* monoclinic PbCrF₄ (lead chromium fluoride) (C2/m, #12): HSE mh* (harmonic average over directions) 4.375 m₀, largest local spin magnetic moment μ_spin 3.715 μ_B
* monoclinic C₈H₁₈N₂O₄ (C2/m, #12), at 2 GPa: r2SCAN+D3(BJ) (remark: doubtful) mh* (harmonic average over directions) 3.661 m₀
* C6H18AlCl3N2 (Pnma), +1% uniaxial strain along [100]: r2SCAN+D3(BJ) (remark: doubtful) mh* (harmonic average over directions) 3.049 m₀
* IrInF6 (R-3m): optPBE-vdW (remark: doubtful: it relaxed to a cell whose proportions differ from the given one's by over 8%) mh* (harmonic average over directions) 8.604 m₀
* monoclinic CsAlSe₂ (cesium aluminum selenide) (C2/c, #15): TASK mh* (harmonic average over directions) 1.758 m₀
* orthorhombic SrCaPd₂O₆ (strontium calcium palladium oxide) (Amm2, #38), -1.6% uniaxial strain along [010]: GGA-PBEsol mh* (harmonic average over directions) 2.139 m₀, elastic strain energy 2.595 meV per atom, σ_uniaxial (tensile > 0) -4.380 GPa
* Ti2RuNiP2 (I-42d): GGA-PBEsol mh* (harmonic average over directions) 0.665 m₀
* tetragonal Cd₄ZnSe₅ (cadmium zinc selenide) (I4̄, #82): SCAN+rVV10 mh* (harmonic average over directions) 0.214 m₀